DFT results

At the HISS level, interstitial H near the interface of monoclinic HfO2(001) on amorphous SiO2 (0.5 Å into the amorphous SiO2 from interface 1, bonded to 1 O at charge +1, bonded to 2 Hf at charge -1) (remark: one site in one model; a metastable level in HSE06; the H stays a proton, with its electrons on the stack's own atoms; its depth differs with its charge; the same calculation in HSE06 missed its lab check) shows an Et − EV (0/-1, m-HfO2) of 3.84 eV.